DFT results

Within r²SCAN, Mn2Rh4Ir3 (C2/m) is found to have a mean Bader charge on manganese atoms of 0.94 e, a mean Bader charge on rhodium atoms of -0.18 e and a mean Bader charge on iridium atoms of -0.39 e.